transition-state theory on ωB97M-V//r2SCAN+rVV10 (no better than guessing on published processes) gives the initial uptake of HfCl4 after the inhibitor acetic acid (100 Pa; a full layer wherever it stays) on Si(100)-(2×1):H with one H per dimer atom versus amorphous SiO2 with 4.1 OH nm⁻² (precursor supplied at 10 Pa) (remark: r2SCAN+rVV10 missed its lab check on sticking probabilities; first steps on ideal surfaces, not a film's selectivity; one patch of a glass that a learned potential made; the limits are for a further step that takes 1 s or no time; the slab has a lower form; this approach missed its lab check on selectivity; uptake on SiO2 may be too low) a lower limit of log10 of the uptake rate on H-terminated Si over that on SiO2 (150 °C) of -20.3, a lower limit of log10 of the uptake rate on H-terminated Si over that on SiO2 (250 °C) of -17.3, a upper limit of log10 of the uptake rate on H-terminated Si over that on SiO2 (150 °C) of -11.7 and a upper limit of log10 of the uptake rate on H-terminated Si over that on SiO2 (250 °C) of -9.4.